crystal; symmetry; method; result
Ag3In2La4; No. 12; r²SCAN; "zz component of the In electric-field-gradient tensor in its principal axis system -3.16 ×10²¹ V/m²; asymmetry parameter of the electric field gradient at In 0.55; magnitude of CQ(In) 58.9 MHz; highest nuclear quadrupole resonance frequency of indium 9.58 MHz"
Ag3LaZn; No. 107; r²SCAN; volume per atom 21.6 Å³/atom